Calculated properties

formula & symmetry & system & theory & calculated widest gap near the Fermi level [eV] & calculated gap between filled and empty levels [eV] \\
\hline
Na2GeS3 & P2_1/c & tellurium dopant on a sulfur site (Te_S) (5-fold site), 1/12 substitution & hybrid DFT (HSE06) & 3.209 & 3.209 \\
Mg3Cd3S2Se4 & Cm & bismuth dopant on a selenium site (Bi_Se) (site 2 of 4), 1/12 substitution & hybrid DFT (HSE06) & 1.053 & 0.000 \\